Computed values

1. CsNO3 (space group P31, No. 144): optB86b-vdW formation energy from the elements -1.2 eV/atom [observed: formation enthalpy = -494.2 kJ/mol (II, 298 K)]
2. Ba2YCu4O8 (space group Cmmm): vdW-DF-cx net magnetic moment μ 0.0 μB per atom
3. orthorhombic ZnSiN2 (space group Pna21, No. 33), at the r2SCAN geometry: DD-r2SCANH with spin-orbit coupling calculated energy band gap 5.6 eV
4. NaCl-type CsH: AM05 cell parameter a 6.399 angstrom [observed: a = 6.38 Å (NaCl type (B1))]